Calculated properties

1. triclinic TcKH$_2$F$_8$ (space group P$\bar{1}$, No. 2): r²SCAN+rVV10 effective hole mass along a direction 6° from the a axis 48 m_0
2. monoclinic CrKRbO$_4$ (space group P2$_1$/m, No. 11): DFT-r2SCAN m*$_h$,a 3.4 m_0, b-axis hole mass m$_h$,b 4.0 m_0
3. trigonal Mo$_2$WTe$_4$Se$_2$ (space group P3m1, No. 156): r²SCAN+rVV10 ab-plane hole mass 0.53 m_0
4. rhombohedral NpY$_3$Rb$_4$S$_8$ (space group R$\bar{3}$m, No. 166): r²SCAN+rVV10 ab-plane hole mass 1.5 m_0, m$_h$* along c 27 m_0
5. rhombohedral ScInB$_2$O$_6$ (space group R$\bar{3}$, No. 148): DFT-r2SCAN ab-plane hole mass 1.4 m_0, m$_h$* along c 3.0 m_0
6. gamagarite (Ba$_2$FeV$_2$O$_9$H): r²SCAN+U b-axis hole mass m$_h$,b 9.8 m_0, effective hole mass along a direction 7° from the a axis 17 m_0, valence-band hole effective mass at an angle of 7° to the reciprocal axis c* 38 m_0
7. CsScGeS4 (space group P21/m): r²SCAN+rVV10 b-axis hole mass m$_h$,b 0.46 m_0, effective hole mass along a direction 2° from the a axis 23 m_0
8. Ag2Cr3NbS8 (space group P2221): DFT-r2SCAN m*$_h$,a 0.30 m_0, m$_h$* along c 0.94 m_0, b-axis hole mass m$_h$,b 2.3 m_0
9. rhombohedral VMg$_3$Cl$_8$ (space group R$\bar{3}$m, No. 166): r²SCAN+U+rVV10 ab-plane hole mass 16 m_0, m$_h$* along c 24 m_0
10. orthorhombic Cs2ZnGeS4 (space group No. 70): r²SCAN+rVV10 m*$_h$,a 1.8 m_0, b-axis hole mass m$_h$,b 4.3 m_0, m$_h$* along c 18 m_0
11. monoclinic ordered Cs$_{1.5}$Rb$_{0.5}$ZnSn (space group Pm, No. 6): DFT-r2SCAN effective hole mass along a direction 12° from the a axis 0.93 m_0, b-axis hole mass m$_h$,b 1.5 m_0, valence-band hole effective mass at an angle of 12° to the reciprocal axis c* 3.3 m_0
12. tetragonal Fr$_4$O$_5$At (space group I4, No. 79): r²SCAN+rVV10 ab-plane hole mass 12 m_0, m$_h$* along c 21 m_0